crystal  space group  case  method  remark  result
Sc2InN3  #164  -  PET-OMat-S (machine-learned potential)  -  formation enthalpy -1.20 eV per atom
K3VF7  #127  -  PBE+U  -  largest local magnetic moment (spin contribution) 0.980 μB
ZrTi3N4  #166  -  SevenNet-l3i5 (machine-learned potential)  -  volume 10.2 Å3/atom
Hf3ZrO8  P1  -  SevenNet-l3i5 (machine-learned potential)  -  G_VRH 89.85 GPa; Hill Young's modulus EH 233.0 GPa; Voigt-Reuss-Hill Poisson ratio ν_VRH 0.297; longitudinal wave velocity of the polycrystalline aggregate 5.932 km/s; transverse sound velocity vt of the polycrystalline aggregate 3.190 km/s; θD from elastic constants 465.4 K
Ti2CrN3  #71  -  GGA-PBEsol  -  magnetic moment 0.30 μB/atom
Pb2NbSnO6  #87  -  GGA-PBEsol  -  formation enthalpy -1.76 eV per atom
SrCa6Cd  #123  -  GGA-PBEsol  -  volume 37.5 Å3/atom
Ag3Cu3Sn2  #25  -3% biaxial strain in (001), no Poisson relaxation  GGA-PBEsol  doubtful: the k-mesh, or the interpolation on it, may be too coarse  density of states N(E) averaged over approximately EF ± 0.2 eV 0.260 states/eV per atom
AuScF4  Cmmm  -  AM05  -  electron band mass 0.75 m_e
Cd2Zn2Se3Te  Pm  -  vdW-DF  -  formation enthalpy -0.63 eV per atom
Pt8GeSi3  #6  -  PET-OMat-S (machine-learned potential)  -  formation enthalpy -0.56 eV per atom
RuWMo2  #225  -  GGA-PBE  -  C44 102.5 GPa; free-carrier plasma energy averaged over all directions 7.101 eV; ⟨ρλ⟩ (orientational average) 5.095 10⁻¹⁶ Ω m²; Voigt-Reuss-Hill Poisson ratio ν_VRH 0.358; longitudinal wave velocity of the polycrystalline aggregate 5.518 km/s; transverse sound velocity vt of the polycrystalline aggregate 2.598 km/s
Ta2O5  #59  +1.5% biaxial strain in (100), no Poisson relaxation  GGA-PBE  -  electron band mass 0.52 m_e
LiAlO2  #160  at p = 4.5 GPa  PBE+D3(BJ)  -  electron band mass 0.50 m_e
Ni2PAs  #12  biaxial ε∥ = +1.6%, (100) plane  GGA-PBEsol  -  volume 13.2 Å3/atom
TaHfN  #129  -  GGA-PBE  -  formation enthalpy -0.71 eV per atom
GeBiGaS4  #119  at p = 1 GPa  PET-OMat-S (machine-learned potential)  -  volume 21.9 Å3/atom
YFe3GaBi  #187  uniaxially strained by +3% along [1-100], zero transverse strain  GGA-PBEsol  -  mean nearest-neighbour distance 2.601 Å; shortest bond length from Y to its first coordination sphere 3.130 Å; maximum distance from Y to its first-shell neighbors 3.485 Å
InAlAsSb  Pmm2  -  GGA-PBE  -  volume 29.7 Å3/atom
HgZn5S4Se2  Cm  +0.5% biaxial strain in the (001) plane  r²SCAN  -  direction-averaged hole mass mh (harmonic mean) 0.441 m_e; strain energy 0.461 meV atom⁻¹; average of the two in-plane principal stresses (tension taken as positive) 0.677 GPa
RuCu9Al2  #164  -  SevenNet-0 (machine-learned potential)  without LO-TO splitting  highest phonon wavenumber at q = 0 (without LO–TO splitting) 269 cm-1
Li2PdIn  #216  -  GGA-PBEsol  -  density 6.216 g/cm3; mean nearest-neighbour distance 2.732 Å; lattice parameter a 6.310 Å; average nearest-neighbor distance at the 8-coordinate In site 2.732 Å
Pt5InPb  P4/mmm  -  PET-OMat-S (machine-learned potential)  -  formation enthalpy -0.21 eV per atom
MgS  #186  biaxial ε∥ = -2%, (0001) plane  B3LYP  -  calculated band gap Eg 5.07 eV